Within rev-vdW-DF2, cyclo[C(CHC)CH(O)CHCHCH]* → cyclo[C(CHC)CH(O)CHCCH]* + H* on Rh(100) is found to have a carbon-hydrogen distance in the activated complex (bond being broken) of 1.70 Å, an imaginary frequency of the transition state (magnitude, rigid slab) of 810 cm^-1, a net Bader charge of the adsorbate at the transition state of -1.05 e and a zero-point energy contribution to the forward activation barrier of -0.23 eV.